GGA-PBE gives the (001) face of karrooite (MgTi₂O₅) (film thickness 10.1 Å) an ionization potential of 6.1 eV.
GGA-PBEsol predicts that ScInGa2O6 (R3) has a static permittivity of 16.
GGA-PBE gives a neutral missing nitrogen atom in Be₂YN₂Br (#187) (24-atom supercell, elemental reference states) a defect formation energy of 2.7 eV.
r²SCAN gives a neutral missing selenium atom in a sheet of WSSe (calculated in a cell of 36 atoms) a height between the outermost atoms of 3.396 Å, a mean outward shift of the defect site's first shell of neighbours of -0.045 Å and a largest shift of a host atom of 0.146 Å.
GGA-PBE predicts that the (100) face of ordered InTe₀.₅S₀.₅ (#31) (film thickness 6.4 Å) has a surface energy of 0.3 J/m².
BLYP gives quartz-type GeO₂ (remark: doubtful: it includes the strain energy of another functional's geometry) an energy of formation of -1.5 eV per atom. In experiments on GeO2 (P3221), the formation enthalpy is -131.7 kcal/mol (quartz type).
PBE+D3(BJ) gives a two-dimensional (2D) nanosheet of HfSSe (#164) (layer count 4) an ionization potential of 5.7 eV.
vdW-DF2 gives the (110) face of chalcopyrite In₀.₅Ga₀.₅P (film thickness 6.0 Å) an ionization potential of 5.5 eV.
revPBE predicts that AlAg (#123) has a resistivity times mean free path, ρλ (along c) of 8.572 10⁻¹⁶ Ω m².
r2SCAN+D3(BJ) predicts that the (110) face of zinc-blende CuCl (#216) (film thickness 5.6 Å) has a computed band gap of 1.8 eV. In the lab, bulk CuCl (F-43m) shows a band gap of 3.4 eV (0 K).
HSEsol gives a two-dimensional (2D) nanosheet of SnHgS₂ (#160) (number of layers: 1) a computed band gap of 0.2 eV.
rev-vdW-DF2 gives a two-dimensional (2D) nanosheet of α-GeS (number of layers: 1) a mean electron mass of 0.91 electron masses.